First-principles data

We ran r2SCAN on Ag segregated at the Σ5 (210)[001] symmetric tilt grain boundary in fcc Ir (most compressed Ir substitutional site, solute coverage 1/0.83 nm⁻²) (remark: this method missed its lab check) and found that its solute binding energy relative to a substitutional site in bulk Ir, negative if bound is -0.17 eV.